Calculations on the reaction N-AlMe2* + NH3 + NH3 → N-AlMe(NH2)* + CH4 + NH3 (co-reactant's ligand exchange; following N-H* + AlMe3 → N-AlMe2* + CH4; the grafted Al is bonded to one N and two NH2 of the surface) on (0001) surface of β-Si$_{3}$N$_{4}$ covered by 6.0 NH$_{2}$ and 6.0 NH per nm² (surface cell area 1.50 nm²) with rev-vdW-DF2//r²SCAN+rVV10 (remark: r2SCAN+rVV10 missed its lab check on barriers; other bonds change too) yield an activation energy of the reverse reaction starting from the adsorbed products of 1.75 eV.
With r2SCAN, we obtain for a gallium dangling bond back-bonded to three nitrogen atoms near the interface of SiO$_{2}$ on polar Al$_{0.25}$Ga$_{0.75}$N faces (0.6 Å into the Al0.25Ga0.75N from interface 1, the metal face, (0001), of Al0.25Ga0.75N against SiO2, total charge +1, reaction: Ga-H + H on an anion → bare Ga + H2) (remark: one path at one site in one model; not checked against measurements) an activation energy of the reverse reaction of 0.21 eV.
Calculations on the etch step (*O)3Si(CH3) + HF(g) + NH3(g) → (*O)3SiF + CH4(g) + NH3(g) (HF replacing CH3, with NH3 as the proton's relay) on amorphous SiO2 with 4.1 Si-CH3 per nm² (at the Si that starts bonded to O at 1.61, O at 1.64, O at 1.66 and C at 1.84 Å, whose 1.84 Å bond breaks, 1.45 nm² cell) with HSE06-D3(BJ)//r²SCAN+rVV10 (remark: r2SCAN+rVV10 missed its lab check on barriers; a higher saddle may lie on the way; may include the release of crowding strain; one patch of a glass that a learned potential made; one site of one small amorphous model; the saddle covers only a later part of the step; the saddle covers only part of the step) yield a reverse barrier height measured from the adsorbed product state of 2.63 eV.
With r²SCAN+rVV10, we obtain for the etch step (*Ge)2(*GeH)SiF + HF(g) + H2O(g) → (*Ge)2SiF2 + *GeH2 + H2O(g) (HF breaking the Si-Ge dimer bond, with H2O as the proton's relay; Ge in place of three of the site's Si neighbours) on Si(100)-(2×1), with one H on each dimer atom (1.18 nm² cell) (remark: this method missed its lab check on barriers; a higher saddle may lie on the way; a lower path may exist; the saddle covers only a later part of the step; the saddle covers only part of the step) an E$_{a}$,rev (from the adsorbed products) of 1.68 eV.